DFT results

bare Si(100), with buckled dimers (p(2×2)), etch step CH2F2(g) → CH2F (on 1 Si) + F (on 1 Si) (CH2F2 breaking its C-F bond), 1.18 nm² cell by r2SCAN+rVV10 (remark: not checked against measurements) -> binding energy of the reactant to the surface (negative if bound) -0.29 eV, energy of the product state with respect to the non-interacting reactants -3.11 eV, energy of reaction from isolated reactants to product at the most favorable site sampled -3.29 eV
α-cristobalite SiO2(101) with 4.9 ≡Si-OH per nm² (one OH per surface Si bearing it), etch step (*CH2)2(*O)SiF + HCl(g) → (*CH2)(*O)SiClF + *CH3 (HCl breaking the Si-C back bond; CH2 in place of two of the site's O neighbours), lateral cell area of 1.63 nm² by rev-vdW-DF2//r2SCAN+rVV10 (remark: not checked against measurements) -> initial-state adsorption energy E_ads (negative values indicate binding) -0.48 eV, reaction energy ΔEr from the isolated reactants to the product 0.10 eV, energy of reaction at the most stable site found, referenced to the separated reactants -0.09 eV